triclinic Rh3Se4 (space group P-1, triclinic); r2SCAN (remark: metallic, and in good metals electrons carry most of the heat); Pugh's ratio B/G 2.47; longitudinal sound velocity vL 4.56 km/s; shear wave velocity 2.34 km/s; average speed of sound 2.62 km/s; Debye temperature (ΘD) 295 K; lower limit of lattice thermal conductivity 0.73 W m⁻¹ K⁻¹
hexagonal ScPtSn (space group P-62c, hexagonal); r2SCAN (remark: metallic, and in good metals electrons carry most of the heat); Pugh's ratio B/G 2.14; longitudinal sound velocity vL 4.55 km/s; shear wave velocity 2.44 km/s; average speed of sound 2.72 km/s; Debye temperature (ΘD) 302 K; lower limit of lattice thermal conductivity 0.73 W m⁻¹ K⁻¹
tetragonal Ti2WGe2 (space group P4/mbm, tetragonal); r2SCAN (remark: metallic, and in good metals electrons carry most of the heat); Pugh's ratio B/G 2.01; longitudinal sound velocity vL 5.69 km/s; shear wave velocity 3.11 km/s; average speed of sound 3.47 km/s; Debye temperature (ΘD) 414 K; lower limit of lattice thermal conductivity 1.1 W m⁻¹ K⁻¹
cubic AuSn (space group Fm-3m, cubic); r2SCAN (remark: metallic, and in good metals electrons carry most of the heat); Pugh's ratio B/G 7.04; longitudinal sound velocity vL 2.93 km/s; shear wave velocity 1.01 km/s; average speed of sound 1.15 km/s; Debye temperature (ΘD) 120 K; lower limit of lattice thermal conductivity 0.34 W m⁻¹ K⁻¹